cubic perovskite CsCaCl3 (Pm-3m) by GW (G₀W₀@PBE) -> calculated minimum direct energy gap 7.997 eV